At the DFT (r2SCAN) level, a Ga atom (bonded to 4 O; 3.60 Å from the defect) at interstitial H (charge -1; as H on metal; nearest metals Ga at 1.8 Å, In at 2.0 Å, In at 2.1 Å, Ga at 3.0 Å and Ga at 3.6 Å) in amorphous In-Ga-O with In:Ga = 1:2 (remark: not checked against measurements; a learned potential made the glass; usually not the lowest form at this charge; without the cell's charged background, about 0.2 eV higher per unit of positive charge; with the core hole its sign may differ) shows a Ga 1s binding energy shift in the initial-state approximation, relative to the Ga mean in the pristine film of 0.10 eV and a ΔEB(Ga 1s, initial state) with respect to the same site in the defect-free cell of -0.18 eV.
According to DFT (r2SCAN), a Ga atom (bonded to 5 O; 3.49 Å from the defect) at an O vacancy holding one H (charge +1; as H on metal; the missing O was bonded to 1 In and 2 Ga; nearest metals Ga at 1.9 Å, Ga at 2.1 Å, In at 2.2 Å, Ga at 3.6 Å and Ga at 3.6 Å) in amorphous In-Ga-O with In:Ga = 1:5 (remark: not checked against measurements; a learned potential made the glass; without the cell's charged background, about 0.2 eV higher per unit of positive charge; with the core hole its sign may differ) has a Ga 1s binding energy shift in the initial-state approximation, relative to the Ga mean in the pristine film of 0.12 eV and a ΔEB(Ga 1s, initial state) with respect to the same site in the defect-free cell of 0.15 eV.
According to DFT (r2SCAN), a Ga atom (bonded to 5 O; 3.82 Å from the defect) at interstitial H (charge -1; as a hydroxyl; nearest metals Ga at 2.4 Å, Ga at 2.4 Å, Ga at 2.5 Å, Ga at 3.0 Å and Ga at 3.2 Å) in amorphous Ga2O3 (remark: not checked against measurements; a learned potential made the glass; metals trap two of the electrons; without the cell's charged background, about 0.2 eV higher per unit of positive charge; with the core hole its sign may differ) has a Ga 1s binding energy shift in the initial-state approximation, relative to the Ga mean in the pristine film of 0.10 eV and a ΔEB(Ga 1s, initial state) with respect to the same site in the defect-free cell of 0.12 eV.
At the DFT (r2SCAN) level, a Ga atom (bonded to 4 O; to 5 O without the defect; 2.39 Å from the defect) at an O vacancy holding one H (charge +1; as H on metal; the missing O was bonded to 3 Ga and 1 Zn; nearest metals Ga at 1.8 Å, Ga at 2.0 Å, Ga at 2.4 Å, Zn at 2.6 Å and Ga at 3.6 Å) in amorphous In-Ga-Zn oxide (In:Ga:Zn = 1:4:1) (remark: not checked against measurements; a learned potential made the glass; without the cell's charged background, about 0.2 eV higher per unit of positive charge; with the core hole its sign may differ) shows a Ga 1s binding energy shift in the initial-state approximation, relative to the Ga mean in the pristine film of 0.30 eV and a ΔEB(Ga 1s, initial state) with respect to the same site in the defect-free cell of 0.34 eV.
At the DFT (r2SCAN) level, a Ga atom (bonded to 4 O; 3.19 Å from the defect) at an O vacancy (charge 0; the missing O was bonded to 3 Ga; nearest metals Ga at 1.6 Å, Ga at 1.7 Å, Ga at 2.3 Å, Ga at 3.2 Å and Ga at 3.3 Å) in amorphous Ga-Zn-O with Ga:Zn = 5:1 (remark: not checked against measurements; a learned potential made the glass; includes a lasting rearrangement of the glass; with the core hole its sign may differ) shows a Ga 1s binding energy shift in the initial-state approximation, relative to the Ga mean in the pristine film of 0.16 eV and a ΔEB(Ga 1s, initial state) with respect to the same site in the defect-free cell of 0.12 eV.
At the DFT (r2SCAN) level, a Ga atom (bonded to 4 O; 3.68 Å from the defect) at interstitial H (charge -1; as H on metal; nearest metals Zn at 1.7 Å, Zn at 1.7 Å, Ga at 2.6 Å, Ga at 3.0 Å and Zn at 3.4 Å) in amorphous Ga-Zn-O with Ga:Zn = 1:1 (remark: not checked against measurements; a learned potential made the glass; the structure isn't a minimum in HSE06; usually not the lowest form at this charge; without the cell's charged background, about 0.2 eV higher per unit of positive charge; with the core hole its sign may differ) shows a Ga 1s binding energy shift in the initial-state approximation, relative to the Ga mean in the pristine film of -0.04 eV and a ΔEB(Ga 1s, initial state) with respect to the same site in the defect-free cell of -0.15 eV.
At the DFT (r2SCAN) level, a Ga atom (bonded to 4 O; 3.78 Å from the defect) at an O vacancy (charge +2; the missing O was bonded to 2 Ga and 1 Zn; nearest metals Ga at 2.1 Å, Zn at 2.1 Å, Ga at 2.5 Å, Zn at 2.8 Å and Ga at 3.1 Å) in amorphous Ga-Zn-O with Ga:Zn = 2:1 (remark: not checked against measurements; a learned potential made the glass; includes a lasting rearrangement of the glass; without the cell's charged background, about 0.2 eV higher per unit of positive charge; with the core hole its sign may differ) shows a Ga 1s binding energy shift in the initial-state approximation, relative to the Ga mean in the pristine film of 0.26 eV and a ΔEB(Ga 1s, initial state) with respect to the same site in the defect-free cell of 0.04 eV.
At the DFT (r2SCAN) level, a Ga atom (bonded to 4 O; to 5 O without the defect; 3.02 Å from the defect) at an O vacancy (charge +2; the missing O was bonded to 2 Ga and 1 Zn; nearest metals Zn at 2.2 Å, In at 2.5 Å, Ga at 2.7 Å, Ga at 3.0 Å and Zn at 3.2 Å) in a-In–Ga–Zn–O with cation ratio In:Ga:Zn = 2:3:1 (remark: not checked against measurements; a learned potential made the glass; without the cell's charged background, about 0.2 eV higher per unit of positive charge; with the core hole its sign may differ) shows a Ga 1s binding energy shift in the initial-state approximation, relative to the Ga mean in the pristine film of 0.26 eV and a ΔEB(Ga 1s, initial state) with respect to the same site in the defect-free cell of 0.04 eV.
According to DFT (r2SCAN), a Ga atom (bonded to 5 O; 3.19 Å from the defect) at interstitial H (charge -1; as a hydroxyl; nearest metals In at 2.4 Å, In at 2.5 Å, In at 2.5 Å, In at 2.9 Å and Ga at 3.2 Å) in amorphous In-Ga-O with In:Ga = 2:1 (remark: not checked against measurements; a learned potential made the glass; it may ionize in a larger cell; metals trap two of the electrons, and in HSE06 such forms are almost never as stable as charge +1; includes a lasting rearrangement of the glass; without the cell's charged background, about 0.2 eV higher per unit of positive charge; with the core hole its sign may differ) has a Ga 1s binding energy shift in the initial-state approximation, relative to the Ga mean in the pristine film of -0.15 eV and a ΔEB(Ga 1s, initial state) with respect to the same site in the defect-free cell of 0.00 eV.